wurtzite GaN with 16.7% Y on the cation sublattice (stress-free, one quasi-random Ga40Y8N48 cell) was studied in r2SCAN+rVV10, where its V per cation equals 24.51 Å^3, its c/a lattice parameter ratio equals 1.597 and its average internal cell parameter u, in units of c equals 0.3821. Al,Ce-codoped polar orthorhombic (Pca2_1) HfO₂ with Al on 12.5% and Ce on 6.25% of the cation sites and compensating vacancies on 3.12% of the O sites (stress-free, one quasi-random Hf26Al4Ce2O62 cell) was studied in r2SCAN+rVV10, where its V per cation equals 32.89 Å^3 and its average polar anion displacement relative to the fluorite structure equals 0.223 Å. Within r2SCAN+rVV10, Ca-doped, O-deficient tetragonal Hf₀.₅Zr₀.₅O₂ (P42/nmc) with Ca on 3.12% of cation sites and compensating vacancies on 1.56% of O sites (clamped to the polar phase's (001) plane at -2% biaxial strain, in its own lowest orientation, one quasi-random Zr16Hf15CaO63 cell) is found to have a V per cation of 33.09 Å^3 and a σ_in-plane, mean (+ tensile, − compressive) of -3.4 GPa. Within r2SCAN+rVV10, wurtzite GaN with 33.3% La on the cation sublattice ((0001) film at +1% biaxial strain, one quasi-random Ga32La16N48 cell) is found to have a V per cation of 28.43 Å^3, a c/a lattice parameter ratio of 1.577, an average internal cell parameter u, in units of c of 0.3850 and a σ_in-plane, mean (+ tensile, − compressive) of 1.8 GPa. Within r2SCAN+rVV10, planar-constrained hexagonal h-AlN with 16.7% of the cations replaced by B and 16.7% by Y (stress-free, one quasi-random Al32B8Y8N48 cell) is found to have a V per cation of 22.10 Å^3 and a c/a lattice parameter ratio of 1.340. rock salt AlN with Zn on 8.33% of the cation sites and O on 8.33% of the anion sites (stress-free, one quasi-random Al44Zn4N44O4 cell) was studied in r2SCAN+rVV10, where its V per cation equals 16.69 Å^3. Within r2SCAN+rVV10, wurtzite Al₀.₆₇Sc₀.₃₃N with 8.33% Mg and 8.33% Hf on the cation sublattice (stress-free, one quasi-random Al24Sc16Hf4Mg4N48 cell, lowest unconstrained path found for polarization reversal in 48 formula units) is found to have a cell volume per cation at the saddle point of 23.03 Å^3, an axial ratio c/a at the transition state of 1.266 and a calculated bandgap energy (at the transition state) of 1.57 eV. Within r2SCAN+rVV10, ZrO₂:(In,Nb) in the polar Pca2₁ phase, on 12.5% and 12.5% of cation sites respectively (stress-free, one quasi-random Zr24In4Nb4O64 cell, uniform polarization reversal through the tetragonal structure) is found to have a cell volume per cation at the saddle point of 34.00 Å^3 and a calculated bandgap energy (at the transition state) of 3.63 eV. Within r2SCAN+rVV10, Sc-doped orthorhombic Pbcn Hf₀.₅Zr₀.₅O₂ with 6.25% of cation sites doped and charge-compensating O vacancies on 1.56% of O sites (clamped to the polar phase's (001) plane at -2% biaxial strain, in its own lowest orientation, one quasi-random Hf15Zr15Sc2O63 cell) is found to have a V per cation of 36.05 Å^3 and a σ_in-plane, mean (+ tensile, − compressive) of -3.4 GPa. Within r2SCAN+rVV10, defective monoclinic ZrO₂ (P21/c) containing non-charge-compensated O vacancies, 1.56% of O sites (clamped to the polar phase's (111) plane at 0% biaxial strain, in its own lowest orientation, Zr32O63 cell) (remark: the monoclinic phase is strongly distorted) is found to have a V per cation of 35.54 Å^3 and a σ_in-plane, mean (+ tensile, − compressive) of 3.2 GPa. Tb-doped, O-deficient tetragonal HfO₂ (P42/nmc) with Tb on 12.5% of cation sites and compensating vacancies on 3.12% of O sites (stress-free, one quasi-random Hf28Tb4O62 cell) was studied in r2SCAN+rVV10 (remark: the tetragonal cell is distorted, and is tetragonal only on average), where its V per cation equals 33.53 Å^3. antipolar orthorhombic (Pbca) ZrO2 with Al on 12.5% of the cation sites and F on 6.25% of the anion sites (stress-free, one quasi-random Zr28Al4O60F4 cell) was studied in r2SCAN+rVV10, where its V per cation equals 33.30 Å^3. monoclinic (P21/c) Hf0.5Zr0.5O2 with Ba on 3.12% of the cation sites and compensating vacancies on 1.56% of the O sites (clamped to the polar phase's (111) plane at +3% biaxial strain, in its own lowest orientation, one quasi-random Zr16Hf15BaO63 cell) was studied in r2SCAN+rVV10, where its V per cation equals 34.31 Å^3 and its σ_in-plane, mean (+ tensile, − compressive) equals 0.7 GPa. ZB Al₀.₇₅Sc₀.₂₅N containing germanium dopants on 12.5% of cation sites and compensating cation vacancies at a site fraction of 4.17% (stress-free, one quasi-random Al28Sc12Ge6N48 cell) was studied in r2SCAN+rVV10, where its V per cation equals 22.89 Å^3. Pca2₁ ZrO₂ ((111) film at +3% biaxial strain, uniform polarization reversal with the polar and spacer layers swapping roles) was studied in r2SCAN+rVV10 (remark: another path to the same state is lower), where its cell volume per cation at the saddle point equals 36.76 Å^3 and its calculated bandgap energy (at the transition state) equals 4.93 eV. polar orthorhombic ZrO₂ with Si substituting for 6.25% of the cations (clamped to the polar phase's (001) plane at +3% biaxial strain, in its own lowest orientation, one quasi-random Zr30Si2O64 cell) was studied in r2SCAN+rVV10 (remark: the best-oriented polar phase is strongly distorted), where its V per cation equals 35.33 Å^3 and its σ_in-plane, mean (+ tensile, − compressive) equals 6.4 GPa.